[LDA] triclinic TiAgF₆ [P1̄], +1% equibiaxial strain in (001): net spin moment = 0.12 μ_B/atom
[PET-MAD-S 1.6 (machine-learned potential)] orthorhombic CuPSe [Pnma]: formation energy = -0.20 eV atom⁻¹